Simulation summary

We ran DFT-LDA on monoclinic TiGeSi (No. 13) (remark: doubtful: it includes the strain energy of another functional's geometry) and found that its formation enthalpy is -0.52 eV per atom.